| Crystal | Space group | System | Theory | Remark | Result |
|---|---|---|---|---|---|
| single-atom Y on a free-standing graphene monolayer with a 4-atom vacancy (central C + 3 first neighbours) | - | adatom at its binding site | r²SCAN+rVV10 | - | Bader charge of Y 1.50 e; Hirshfeld moment of Y 0.81 μB; net spin moment 1 μB; shortest Y-C distance 2.56 Å |
| cubic Y2O3 | Ia-3 | vacancy of O next to interstitial H, charge -1, atom: Y with 5 O at 2.25 to 2.36 Å and 1 H at 2.28 Å, 2.3 Å from the defect | r2SCAN | leaves out electrons in basins with no nucleus | Bader charge of Y (ground state) 2.05 e; change in the Bader charge of Y (from the perfect crystal) -0.16 e |